First-principles data

DFT (PBEsol) predicts that ScZr$_2$Al (space group P4/mmm) (remark: without LO-TO splitting) has a maximum zone-center phonon frequency (no LO-TO splitting) of 287 1/cm.
r2SCAN+rVV10 gives SnMoS2Se2 (space group P-6m2) (on the lattice of TiMoS2Se2) (remark: without LO-TO splitting) a maximum zone-center phonon frequency (no LO-TO splitting) of 404 1/cm.
SevenNet-0 (machine-learned potential) predicts that IrAsTe (space group Pmn2$_1$) (ε$_{biax}$ = -1% in the (100) plane) (remark: without LO-TO splitting) has a maximum zone-center phonon frequency (no LO-TO splitting) of 212 1/cm.
DFT (PBEsol) predicts that Ta$_2$CrRu (space group Fm$\bar{3}$m) (remark: without LO-TO splitting) has a maximum zone-center phonon frequency (no LO-TO splitting) of 272 1/cm.
HSE06 hybrid DFT gives Cs$_2$HfBr$_2$I$_4$ (space group C2/m) (in the Tl$_2$HfBr$_2$I$_4$ lattice) (remark: without LO-TO splitting) a maximum zone-center phonon frequency (no LO-TO splitting) of 204 1/cm.
DFT-LDA predicts that L10 AuCu (uniaxial [001] strain of -2.4%) (remark: without LO-TO splitting) has a maximum zone-center phonon frequency (no LO-TO splitting) of 214 1/cm.
r2SCAN meta-GGA gives Cs$_2$SrCl$_4$ (space group I4/mmm) (in the Cs$_2$CaCl$_4$ lattice) (remark: without LO-TO splitting) a maximum zone-center phonon frequency (no LO-TO splitting) of 336 1/cm.
MACE-MPA-0 (machine-learned potential) predicts that PdCoSi$_2$ (space group P2$_1$) (remark: without LO-TO splitting) has a maximum zone-center phonon frequency (no LO-TO splitting) of 363 1/cm.
SevenNet-0 (machine-learned potential) predicts that CdLaSn (space group P63/mmc) (remark: without LO-TO splitting) has a maximum zone-center phonon frequency (no LO-TO splitting) of 148 1/cm.
r2SCAN+D3(BJ) gives BaPtWO$_6$ (space group P312) (remark: without LO-TO splitting) a maximum zone-center phonon frequency (no LO-TO splitting) of 765 1/cm.
SevenNet-0+D3(BJ) (machine-learned potential) gives Li$_4$BaSb$_2$ (space group R$\bar{3}$m) (remark: without LO-TO splitting) a maximum zone-center phonon frequency (no LO-TO splitting) of 346 1/cm.
PET-MAD-S 1.6 (machine-learned potential) predicts that VMoSi$_3$Ge (space group Cm) (ε$_{biax}$ = +1.5% in the (100) plane) (remark: without LO-TO splitting) has a maximum zone-center phonon frequency (no LO-TO splitting) of 400 1/cm.
HSE06 hybrid DFT gives Ga$_3$BAs$_4$ (space group P$\bar{4}$m2) (remark: without LO-TO splitting) a maximum zone-center phonon frequency (no LO-TO splitting) of 594 1/cm.
r2SCAN meta-GGA predicts that Ca$_4$AuCu (space group I422) (ε$_{biax}$ = -1% in the (001) plane) (remark: without LO-TO splitting) has a maximum zone-center phonon frequency (no LO-TO splitting) of 201 1/cm.
DFT (PBEsol) predicts that OsCu$_5$ (space group Cmmm) (in the OsPt$_5$ lattice) (remark: without LO-TO splitting) has a maximum zone-center phonon frequency (no LO-TO splitting) of 144 1/cm.
HISS predicts that NbPt (space group P2/m) (remark: without LO-TO splitting) has a maximum zone-center phonon frequency (no LO-TO splitting) of 232 1/cm.